First-principles data

* Ag3La2Sr [P4/mmm]: DFT (r2SCAN) nearest-neighbour La–Ag distance 3.24 angstrom, nearest-neighbour Sr–Ag distance 3.44 angstrom
* AuCuIr [P4/nmm]: DFT (r2SCAN) plasma frequency 5.30 eV, root-mean-square Fermi velocity 6.82 ×10⁵ m/s, product of electrical resistivity ρ and carrier mean free path λ 13.6 ×10⁻¹⁶ Ω m², lowest free-carrier plasma energy 4.12 eV, highest plasma frequency ωp in any direction 5.80 eV, resistivity scaling figure of merit ρλ for the best axis 11.4 ×10⁻¹⁶ Ω m²
* zabuyelite (lithium carbonate) [C2/c]: DFT (r2SCAN) n-type DOS effective mass 3.2 m_0, effective conduction band density of states (300 K) 1.4e+20 per cm³, energy separation between the two lowest conduction bands 0.65 eV, hole effective mass mp* 7.1 m_0, m*_DOS,h 16 m_0, NV (300 K) 1.7e+21 per cm³
* ordered CaIn0.5Al0.5F4 [P2/m]: DFT (r2SCAN) mean Bader effective charge QB of Ca 1.70 e, mean Bader effective charge QB of In 0.95 e, mean Bader effective charge QB of Al 2.64 e, mean Bader effective charge QB of F -0.88 e
* Ac2TiP2N6 [R-3m]: DFT (r2SCAN) electron effective mass m* 1.30 m_0
* AuFr2OH [P2_1/m]: r2SCAN + spin-orbit coupling r²SCAN bandgap including SOC 2.46 eV
* VTiAlO6 [P4_2nm]: DFT (r2SCAN) energy above the convex hull 76 meV per atom, cohesive energy Ec 6.27 eV/atom, mass density 4.24 g cm⁻³
* Al2Ag2Ca [I4/mmm]: DFT (r2SCAN) worst-axis resistivity scaling figure of merit ρ0 × λ 14.1 ×10⁻¹⁶ Ω m²
* Y2TaIr3 [P63/mmc]: DFT (r2SCAN) imaginary part of the interband dielectric function at 3 eV 18, imaginary part of the interband dielectric function at 5 eV 9.9
* SrSeO3 (strontium selenite) [P2_1/m]: DFT (r2SCAN) rate of change of the band gap with pressure -22.8 meV/GPa, theoretical derivative of the band gap with respect to ln V 1.26 eV, theoretical volume deformation potential of the minimum direct band gap 1.26 eV, B 55.2 GPa
* C10H14MgN4O8 [P-1]: r2SCAN+rVV10 stiffness matrix element C11 30.2 GPa, stiffness matrix element C12 15.9 GPa, stiffness matrix element C13 15.6 GPa, stiffness matrix element C22 23.0 GPa, stiffness matrix element C23 20.6 GPa, stiffness matrix element C33 58.3 GPa
* CaNiPdO4 [Imma]: r2SCAN+U 3d orbital population per Ni atom (occupied states) 8.2, occupied Ni 3d band center relative to the valence band maximum -3.01 eV, 4d orbital population per Pd atom (occupied states) 7.9, occupied Pd 4d band center relative to the valence band maximum -4.43 eV, 2p orbital population per O atom (occupied states) 5.1, occupied O 2p band center relative to the valence band maximum -3.52 eV
* Eu2AlSbO7 [Imma]: DFT (r2SCAN) formation energy -2.77 eV/atom
* Ti6CuGa [P4/mmm]: DFT (r2SCAN) EFG Vzz (Cu) 0.32 ×10²¹ V/m², EFG asymmetry parameter η at the Cu site 0.54, Cu NQCC (absolute value) 1.68 MHz, max. NQR freq. (Cu) 0.881 MHz, EFG Vzz (Ga) -0.21 ×10²¹ V/m², EFG asymmetry parameter η at the Ga site 0.56
* ordered Mg0.5Zn0.5Pt3 [P4/mmm]: DFT (r2SCAN) Pt 5d PDOS at EF (states/eV/Pt atom) 0.92, Zn 3d PDOS at EF (states/eV/Zn atom) 0.025
* PuFeRa2O6 [Fm-3m]: hybrid DFT (HSE06) theoretical electronic band gap 2.70 eV
* V2AuS4 [Imm2]: DFT (r2SCAN) effective electron mass in the c direction 3.2 m_0, effective mass of electrons along the crystallographic a axis 3.7 m_0
* Y4C7 [P2_1/c]: DFT (r2SCAN) stiffness matrix element C11 208 GPa, stiffness matrix element C12 62.1 GPa, stiffness matrix element C13 72.2 GPa, stiffness matrix element C22 202 GPa, stiffness matrix element C23 75.4 GPa, stiffness matrix element C33 237 GPa
* Zr4Ir2N [Fd-3m]: DFT (r2SCAN) L* value 74, a* value 2, color parameter b* 3, chroma C* 4
* SrGe (strontium monogermanide) [Pnma]: DFT (r2SCAN) Sr 4d PDOS at EF (states/eV/Sr atom) 0.26, Ge 4s PDOS at EF (states/eV/Ge atom) 0.021, Ge 4p PDOS at EF (states/eV/Ge atom) 0.14
* Ga6PtBa [P4/mmm]: DFT (r2SCAN) mean Bader effective charge QB of Ba 1.19 e, mean Bader effective charge QB of Pt -1.34 e, mean Bader effective charge QB of Ga 0.03 e
* GaZn3Sr [I4mm]: DFT (r2SCAN) shear modulus μ 31.0 GPa, E 79.0 GPa, Poisson ratio 0.27, mass density 5.85 g cm⁻³, B 58.5 GPa, universal anisotropy 0.57
* SrMoO3 (strontium molybdate(IV)) [P4/mmm]: r2SCAN+U stiffness matrix element C11 322 GPa, stiffness matrix element C12 105 GPa, stiffness matrix element C13 90.9 GPa, stiffness matrix element C33 441 GPa, stiffness matrix element C44 70.5 GPa, stiffness matrix element C66 67.0 GPa
* Ga3Co [Cmcm]: DFT (r2SCAN) unscreened Drude plasma energy 2.64 eV, minimum unscreened plasma energy over polarizations 2.11 eV, first (lowest) plasmon energy 15.24 eV, percentage of solar radiation absorbed by an opaque slab 42 %, luminous transmittance T_lum for a 10 nm thin film 12 %, spectral width of the hyperbolic regime 0.00 eV
* W5Mo [C2/m]: DFT (r2SCAN) mean Bader atomic volume of tungsten 16.1 Å3, mean Bader atomic volume of molybdenum 14.8 Å3
* Zn2HfMg [P4/mmm]: DFT (r2SCAN) total DOS at the Fermi energy calculated with SOC 0.45 per eV per atom, spin-orbit-corrected cohesive energy E_coh 2.83 eV/atom
* Zr2AsSe6 [C2/m]: r2SCAN+rVV10 Zr 4d PDOS at EF (states/eV/Zr atom) 0.21, As 4s PDOS at EF (states/eV/As atom) 0.31, As 4p PDOS at EF (states/eV/As atom) 0.041, Se 4p PDOS at EF (states/eV/Se atom) 0.51
* C9H19BN4O5 [Cc]: r2SCAN+rVV10 energy above the convex hull 266 meV per atom, cohesive energy Ec 4.40 eV/atom, mass density 1.57 g cm⁻³
* Pd2ZrSc [Cmcm]: DFT (r2SCAN) abs. cross section per particle volume (small sphere in water, 400–700 nm) 22 μm²/μm³, abs. cross section per particle volume (small sphere in water, 700–1350 nm) 5.6 μm²/μm³
* CdCl2-type cadmium(II) bromide [R-3m]: r2SCAN+rVV10 shifted to the HSE06 gap n⊥c (λ = 589 nm) 2.06, refractive index nc at 589 nm 2.02 [experimental value: refractive index = 1.866 (at 589 nm, least principal value)]
* WNa3F8 [C2/c]: r2SCAN+U shifted to the HSE06 gap index of refraction along b at a wavelength of 589 nm 1.52, index of refraction at 57° to the a-axis for a wavelength of 589 nm 1.54, n(589 nm) at 26° from c 1.55
* Ga8Cu2Ir [C2/m]: DFT (r2SCAN) DOS at the Fermi level 0.28 per eV per atom